DFT results

| formula | case | functional | remark | quadrupole coupling C_Q of ⁷¹Ga [MHz] |
|---|---|---|---|---|
| reduced-density amorphous InGaZnO4 (ρ = 5.24 g cm⁻³) | Ga atom (bonded to 5 O at 1.84 to 2.13 Å), defect-free, quenched sample 5 | r²SCAN with semicore states | such values missed their lab check; a learned potential made the glass | 11.7 |